rev-vdW-DF2 gives ReCl6 (space group P-31m) a volume of 24 Å³/atom. PET-MAD-S 1.6 (machine-learned potential) gives MgZn7S7Se (space group P3m1) a volume of 20 Å³/atom.